| formula | symmetry | theory | result |
|---|---|---|---|
| tetragonal PbTl$_{4}$Se$_{3}$ | I4/mcm, tetragonal | r²SCAN+rVV10 | electric field gradient V$_{zz}$ at Tl -14.8 ×10²¹ V/m²; quadrupole asymmetry parameter for thallium 0.27; electric field gradient V$_{zz}$ at Pb -5.79 ×10²¹ V/m²; quadrupole asymmetry parameter for lead 0.00 |
| rhombohedral In$_{3}$PbNa$_{3}$O$_{8}$ | R-3m, rhombohedral | DFT-r2SCAN | shortest Pb–O bond length 2.18 angstrom; shortest In–O bond length 2.21 angstrom; shortest Na–O bond length 2.47 angstrom |